crystal & symmetry & system & theory & remark & ²⁹Si isotropic hyperfine coupling constant [MHz] & ²⁹Si anisotropic HFCC A$_{aniso}$ (A∥ = A$_{iso}$ + 2A_aniso) [MHz] \\
\hline
diamond cubic Si & Fd-3m & interstitial Nb, charge +2, spin 3/2, about Td symmetry, nucleus: Si with 4 Si at 2.34 to 2.44 Å and 1 Nb at 2.49 Å, 2.49 Å from the atom with the most spin, mean of 4 alike & r2SCAN on HSE06 geometries & sensitive to the k-mesh; the isotropic part lacks core polarization & 11.2 & 0.01 \\